Computed values

Formula & Space group & Case & Functional & Remark & Result \\
\hline
aqueous cleavage of the In-O bond of In(OH)2(H2O)-OZn(OH)(H2O)2 (a cluster model of an oxide of In, Ga, Zn or Sn, such as IGZO or ITO) by water & - & extra explicit H2O: 3, medium: pure water, reaction: hydrolysis & LC-ωPBE-D3(BJ)/SMD//B3LYP-D4 & this method missed its lab check; the metal has fewer neighbors than in many solids, so may react far more easily than its film; the metal may hold too few waters; ωB97M-V's barriers on metals are below measured ones; forms with a further bridge, which can be much lower, were left out & overall free-energy barrier ΔG‡ (25 °C, largest climb from the reactants or any earlier minimum) 36.9 kJ/mol; log10 of the pseudo-first-order Eyring rate constant per bond in s⁻¹ at 25 °C in pure water 6.3 \\
pristine AlN(10-10) & - & Zr atom (in C9H17N2Zr; bonded to 2 N and 5 C, and to 2 N and Al of the surface) of reacted ZrCp(NMe2)3 (split into C9H17N2Zr (on Al and N) and C2H6N (on Al)), surface coverage 0.59 nm⁻² & r2SCAN ΔSCF on r2SCAN+rVV10 geometries & its lab check passed, but had no case like this; its calibration, in a metal, may not carry over; other products may be lower; less sure, as electrons probably drifted into a level that the hole pulls down; less sure for a transition metal in a compound & binding energy E$_{b}$ of the zirconium 3d5/2 level with respect to the vacuum level of the surface without adsorbates (calibrated to one measured line) 186.73 eV \\
diffusion of the interstitial C along the coincidence interface of IrAl(110) with Ta-terminated WC-type TaN(0001) & - & matched at 9:16 surface cells, rotated by 5.9°, TaN strained by -0.4% and -4.2% & DFT (PBEsol) & the same calculation in r2SCAN missed its lab check; an idealized interface & defect segregation energy with respect to bulk IrAl (negative = bound) -4.05 eV \\
clean (101) face of TiO$_{2}$ in the anatase structure & - & surface Ti atom (bonded to 5 O, and to Cl of the adsorbate; 0.7 Å below the adsorbate-free surface's top heavy atom; one of 2 alike) beside intact adsorbed TaCl5, surface coverage 0.86 nm⁻² & PBEsol ΔSCF on r2SCAN+rVV10 geometries & its lab check passed, but had no case like this; its calibration, in a metal, may not carry over; less sure, as electrons probably drifted into a level that the hole pulls down; less sure for a transition metal in a compound & binding energy E$_{b}$ of the titanium 2p3/2 level with respect to the vacuum level of the surface without adsorbates (calibrated to one measured line) 462.87 eV \\
tetragonal polymorph of HfO$_{2}$ (P42/nmc) with 3.12% of its cation sites taken by Y and 3.12% by V & - & stress-free, Hf$_{30}$YVO$_{64}$ SQS supercell, one configuration & r2SCAN meta-GGA & the same calculation in r2SCAN+rVV10 missed its lab check; the tetragonal cell is distorted, and is tetragonal only on average & relative energy with respect to the ferroelectric Pca2_1 phase 33.6 meV per formula unit \\
amorphous SiOCN (hydrogen content 11 at.%, cell composition Si$_{40}$O$_{40}$N$_{18}$C$_{10}$H$_{14}$) & - & reaction Si-C + CH3OH → Si-OCH3 + H-C of one molecule with one Si-C bond, one 1.91 Å bond chosen for a low-energy saddle point, first shell 1 O + 3 C around the attacked Si and 4 Si around the leaving C, whose remaining bonds make angles of 106°, 107° and 122° with that bond & r2SCAN on r2SCAN+rVV10 geometries & barely checked against measurements; the glass is a bond-switching model; probably about 0.2 eV too low, to judge by coupled cluster on molecules & saddle-point energy (isolated molecule + pristine glass taken as zero) 1.47 eV; E$_{a}$ (from the molecule's lowest state next to the bond) 1.72 eV \\
rock salt MgO & - & pair made of lithium replacing magnesium and an oxygen monovacancy, charge 0, spin 1/2, about C4v symmetry, nucleus: O with 5 Mg at 2.06 to 2.10 Å and 1 Li at 2.15 Å, 4.78 Å from the atom with the most spin, mean of 4 alike & HSE06 hybrid DFT & - & principal component of A(¹⁷O) with the smallest absolute value -8.46 MHz; ¹⁷O HFC principal value A$_{ii}$ (second largest in magnitude) -8.47 MHz; oxygen-17 hyperfine interaction tensor eigenvalue farthest from zero -14.8 MHz; core contribution to the ¹⁷O Fermi contact term 1.46 MHz \\
Ga–As bond cleavage in Ga(OH)$_{2}$(H$_{2}$O)-AsH$_{2}$ (a cluster model of GaAs) by HCl in aqueous solution & - & microsolvated by 3 additional H2O, c(preassociated etchant) = 1 mol/L, entering ligand first adds to the metal center & PBE0-D3(BJ)/SMD//B3LYP-D4 & this method missed its lab check; the metal has fewer neighbors than in many solids, so may react far more easily than its film; the metal may hold too few waters; ωB97M-V's barriers on metals are below measured ones & overall free-energy barrier ΔG‡ (25 °C, largest climb from the reactants or any earlier minimum) 71.7 kJ/mol; common logarithm of the transition-state theory (TST) rate per bond per second with 1 molar pre-associated etchant at 25 °C 0.2 \\
V_O–Cl complex near the Al$_{2}$O$_{3}$/Al$_{0.25}$Ga$_{0.75}$N(0001) interface & - & interface 1, Al$_{0.25}$Ga$_{0.75}$N (0001) (Ga face)/amorphous Al$_{2}$O$_{3}$, d = 0.8 Å into the Al$_{2}$O$_{3}$ & HSE06 hybrid DFT & one site in one model; a nearby site is lower; a lower state of another sort isn't counted; a lower structure may be missing; not checked against measurements & binding energy relative to an isolated Cl atom (positive if bound) with the Fermi level at the valence band maximum of Al$_{0.25}$Ga$_{0.75}$N 0.41 eV; BE w.r.t. free Cl atom (positive = bound, midgap E$_{F}$ in Al$_{0.25}$Ga$_{0.75}$N) 2.27 eV \\
amorphous GaZnO_x (Ga/Zn = 1/1) & - & Ga atom (bonded to 4 O at 1.82 to 1.87 Å), sample 3, generated by quenching, no defect introduced & LAK on r2SCAN geometries & such values missed their lab check; a learned potential made the glass; the sign means little, as η is near 1 & ⁷¹Ga quadrupolar coupling constant C_Q 12.2 MHz \\
gaseous Mo(CO)3(NH3) & - & name: amminetricarbonylmolybdenum & G0W0@ωB97X-D3(BJ)//ωB97X-D3(BJ) & not checked against measurements & ionisation energy of occupied level 13, counted from the highest, degenerate levels grouped 32.8 eV \\
reaction 5 Ni(CH2CHCH2)Cp(g) + 8 AlI3(g) + 5/2 H2(g) → Ni5Al3(s) + 5 AlCp(g) + 5 C2H2(g) + 12 I2(g) + 5 CH4(g) & - & - & optB88-vdW//rev-vdW-DF2 & this method missed its lab check, putting depositions too far uphill & ΔE$_{elec}$ of reaction 24.61 eV; Δ$_{r}$G at 200 °C, p$_{i}$ = 1 bar for every gas 17.06 eV; Δ$_{r}$G at 300 °C, p$_{i}$ = 1 bar for every gas 15.56 eV; Δ$_{r}$G at 400 °C, p$_{i}$ = 1 bar for every gas 14.08 eV \\
a Si vacancy near the interface of SiO2 on Si(001) (model 3) & - & 4.9 Å into the Si from interface 1, at a site bonded to 4 Si & TASK & one site in one model; a nearby site is lower; a lower state of another sort isn't counted; a broken-symmetry spin state; the same calculation in HSE06 missed its lab check & effective correlation energy U for defect charge q = +1 0.35 eV; effective correlation energy U for defect charge q = 0 0.58 eV; effective correlation energy U for defect charge q = -1 0.02 eV \\
Ta(CH$_{3}$OH)(CH$_{3}$O)$_{2}$N* decomposition to Ta(CH$_{3}$O)$_{2}$N* and CH$_{3}$OH* over the N-terminated (10-11) facet of epsilon-TaN & - & - & harmonic transition-state theory on r2SCAN+rVV10//rev-vdW-DF2 & the same calculation in rev-vdW-DF2 missed its lab check on barriers; the barrier may be too low, as DFT didn't follow the whole path & log10 of the forward rate coefficient in s⁻¹ at 200 °C 9.6; log10 of the forward rate coefficient in s⁻¹ at 300 °C 10.2; log10 of the forward rate coefficient in s⁻¹ at 400 °C 10.6; base-10 logarithm of the per-site reverse rate constant in s⁻¹ at 300 °C and unit coverages 3.9 \\
reaction Ti(CH3)2(Cp)* → Ti(CH3)(Cp)* + CH3* on Si/Ti-terminated Ti5Si3(0001) & - & - & r2SCAN+rVV10//rev-vdW-DF2 & this method puts whole depositions too far uphill; run without spin, with rev-vdW-DF2's change with spin added; the program warned about an electronic state & reaction energy with each species adsorbed separately -0.93 eV \\
baddeleyite-type HfO$_{2}$ & - & pair made of hydrogen at an interstitial site and interstitial oxygen, total magnetic moment 1 μB for q = -2 and 0 μB for q = -3, metastable configuration at q = -3 & HISS & one charge is never the lowest (negative U); the pair isn't bound at some charges; one vibration describes it poorly; the host also self-traps holes; from an extrapolated curve; such barriers missed their lab check, and real ones can be far lower & activation barrier for capture of a hole at charge -3, Marcus model 0.08 eV \\
Si(100)-(2×1), with one Br on each dimer atom & - & Cl atom (in CH3AlCl; bonded to Al) of reacted AlMe2Cl (split into CH3AlBrCl (with Br from the slab, with no bond to the surface) and CH3 (on Si)), coverage 0.85 per nm² & PBEsol ΔSCF on r2SCAN+rVV10 geometries & its lab check passed, but had no case like this; other products may be lower & binding energy E$_{b}$ of the chlorine 2p3/2 level with respect to the vacuum level of the surface without adsorbates (calibrated to one measured line) 203.99 eV \\
amorphous mixed oxide of indium, gallium and zinc in the atomic proportions 1:2:1 & - & Ga atom (bonded to 4 O at 1.83 to 1.89 Å), sample 7, generated by quenching, no defect introduced & r2SCAN with semicore states & such values missed their lab check; a learned potential made the glass & ⁷¹Ga quadrupolar coupling constant C_Q 9.9 MHz \\
Al(CH3)2Cp adsorbed on Al/Cu-terminated θ-CuAl2(101) & - & - & RPBE//rev-vdW-DF2 & the same calculation in rev-vdW-DF2 missed its lab check & formation energy (against Al(CH3)2Cp(g)) -0.04 eV; E$_{form}$ (ref. Al(s), CH$_{4}$(g), H$_{2}$(g)) 7.78 eV \\
GeSe in the amorphous state & - & reaction Ge-Se + NH3 → Ge-NH2 + H-Se of one molecule with one Ge-Se bond, one typical 2.4 Å bond, attacked Ge coordination: 2 Se + 2 Ge, leaving Se coordination: 2 Ge, angle at leaving Se: 96° & r2SCAN on r2SCAN+rVV10 geometries & barely checked against measurements; a learned potential made the glass; other bonds change too; probably about 0.2 eV too low, to judge by coupled cluster on molecules; the highest of 2 saddles; includes the molecule's move from another atom, where it may react more easily; the attacked bond doesn't fully break & E$_{a}$ (from the molecule's lowest state next to the bond) 1.86 eV \\
4H-SiC & - & pair made of aluminum replacing silicon and boron replacing silicon, 4H polytype, charge -1, spin 1/2, on the hexagonal site of Si and the quasi-cubic site of Si, about Cs symmetry, nucleus: Al with 4 C at 1.97 to 2.02 Å, part of the defect, 3.13 Å from the atom with the most spin & PBEsol on HSE06 geometries & the isotropic part lacks core polarization & isotropic hyperfine parameter a for ²⁷Al 2.56 MHz; b(²⁷Al) = (A$_{∥}$ − A$_{iso}$)/2 2.27 MHz \\
amorphous InGaO_x (In/Ga = 1/1) & - & In atom (with a share of the trapped electrons; neighbours O at 2.11, 2.13 and 2.18 Å; nearest metal Ga at 2.75 Å; 1.49 Å from the defect) at an O vacancy (charge 0; the missing O was bonded to 1 In and 2 Ga; nearest metals In at 1.5 Å, Ga at 1.8 Å, Ga at 2.5 Å, Ga at 3.0 Å and Ga at 3.6 Å) & r2SCAN ΔSCF & not checked against measurements; a learned potential made the glass & ΔBE(In 3d) relative to the In mean in the defect-free film -0.11 eV \\
α-Al2O3 & R-3c & C on O's site next to Ca on Al's site, in its lowest form at each charge & HSE06 hybrid DFT & the pair may not be bound; the supercell may bias an open shell's anisotropy; not checked against measurements & change in charged-state formation energy at E$_{F}$ = VBM, q = -2, hydrostatic ΔV/V = -1.5% 500 meV; change in charged-state formation energy at E$_{F}$ = VBM, q = -2, hydrostatic ΔV/V = +1.5% -493 meV; formation enthalpy change of the defect in charge state -2 with -2% equibiaxial strain in the (001) plane, Fermi energy at the valence-band edge 1080 meV; formation enthalpy change of the defect in charge state -2 with +2% equibiaxial strain in the (001) plane, Fermi energy at the valence-band edge -1498 meV; ΔE$_{form}$ (-1% strain, uniaxial stress ∥ [100], q = -2, E$_{F}$ at VBM, most stable orientation) 172 meV; ΔE$_{form}$ (+1% strain, uniaxial stress ∥ [100], q = -2, E$_{F}$ at VBM, most stable orientation) -281 meV \\
hafnon (HfSiO$_{4}$) & - & bismuth replacing hafnium, charge -1, atom: O with 1 Si at 1.60 Å, 1 Hf at 2.15 Å and 1 Bi at 2.28 Å, 2.3 Å from the defect & r2SCAN meta-GGA & - & ground-state partial charge on oxygen from Bader analysis -1.48 e; shift in the QTAIM atomic charge of O from its value in the defect-free crystal 0.00 e \\
wurtzite Al$_{0.67}$Sc$_{0.33}$N(0001) film sandwiched between two Mo(110) electrodes under short-circuit boundary conditions & - & 8 cation planes thick, ordered alloy with zigzag chains of the rarer cation, bcc Mo strained to fit the film, abrupt single-domain model, polarized from bottom to top, with one N vacancy in the layer of cation plane 4 from the bottom, one per 83 Å², neutral cell, planes counted from the interface that the polarization points away from & r2SCAN+rVV10 & not checked against measurements & defect-induced band-edge shift in cation plane 1 (referenced to E$_{F}$) -0.06 eV; defect-induced band-edge shift in cation plane 2 (referenced to E$_{F}$) -0.21 eV; defect-induced band-edge shift in cation plane 3 (referenced to E$_{F}$) -0.31 eV; defect-induced band-edge shift in cation plane 4 (referenced to E$_{F}$) -0.54 eV; defect-induced band-edge shift in cation plane 5 (referenced to E$_{F}$) -0.34 eV; defect-induced band-edge shift in cation plane 6 (referenced to E$_{F}$) -0.24 eV \\
beta-Si$_{3}$N$_{4}$ & - & pair made of carbon replacing silicon and carbon replacing silicon, total magnetic moment 1 μB for q = +1 and 0 μB for q = 0, metastable configuration at q = +1 & HSE06 hybrid DFT & the pair isn't bound at some charges; such values missed their lab check & structural relaxation energy of the q = +1 state from the atomic positions of the q = 0 state 0.79 eV; Huang–Rhys factor in charge state +1, starting from the geometry of charge state 0 11; accepting-mode phonon energy ħΩ for charge state +1, along the +1/0 configuration coordinate 61 meV; structural relaxation energy of the q = 0 state from the atomic positions of the q = +1 state 0.91 eV; Huang–Rhys factor in charge state 0, starting from the geometry of charge state +1 12; accepting-mode phonon energy ħΩ for charge state 0, along the +1/0 configuration coordinate 66 meV \\
the transition state of the gas-phase ligand exchange In(CH3)3 + SiF4 → In(CH3)2F + SiF3CH3 & - & singlet path & ωB97X-D3(BJ) & - & unsigned imaginary frequency ν$_{i}$ 193 cm-1; Σq_Hirshfeld (atoms of reactant 1) 0.18 e \\
pristine NiAl(110) & - & Cl atom (bonded to W, and to Al of the surface; Cl-W 2.72 Å, Cl-surface Al 2.27 Å) of intact adsorbed WOCl4, surface coverage 1.08 nm⁻² & RPBE ΔSCF on r2SCAN+rVV10 geometries & its lab check passed, but had no case like this; partly dissociated, with a bond stretched by over 18% & Cl 2p3/2 core-level binding energy (CLBE, Fermi-level reference, aligned to one measured peak) 198.39 eV \\
diamond (C) & - & pair made of a substitutional sulfur atom and hydrogen at an interstitial site, charge 0, spin 1/2, about Cs symmetry, nucleus: C with 4 C at 1.52 to 1.60 Å, 2.77 Å from the atom with the most spin & HSE06 hybrid DFT & - & carbon-13 contact hyperfine coupling 18.5 MHz; dipolar ¹³C hyperfine coupling constant T (A∥ = a$_{iso}$ + 2T) 1.25 MHz; Voronoi spin population of the atom 0.010 electrons; net s-electron spin within the atom's projector augmented-wave sphere 0.002 electrons; integrated p spin density inside the atomic PAW sphere 0.003 electrons \\
CdTe:Br (F-43m, N_Br = 9.0×10²⁰ cm⁻³, 6.25% of Te sites) & - & periodically repeated neutral impurity, at the pure host's r2SCAN+rVV10 lattice constants, SOC not included & HSE06 on r2SCAN geometries & not checked against measurements & dopant scattering strength for electrons 1.06 eV from the band edge at scattering vector 0.96 Å⁻¹, as rms matrix element times cell volume 84 eV Å³ \\
single Rh adatom at a close-packed step of V(110) & - & - & RPBE & the same calculation in r2SCAN+rVV10 missed its lab check on barriers; the adatom is metastable, as it's lower once it enters or rearranges the surface; the program warned about an electronic state & upper-terrace diffusion barrier (hopping) 0.345 eV; saddle-point energy for hopping down the step relative to the terrace-diffusion saddle point 1.165 eV; ES barrier for descent by exchange, E$_{saddle}$(step) − E$_{saddle}$(terrace) 0.253 eV \\
amorphous In-Ga-Zn oxide (In:Ga:Zn = 1:1:4) & - & O atom (bonded to 4 Zn at 1.90 to 2.27 Å), defect-free, quenched sample 5 & r2SCAN with semicore states & such values missed their lab check; a learned potential made the glass & ¹⁷O quadrupole coupling constant (C_Q) -2.07 MHz \\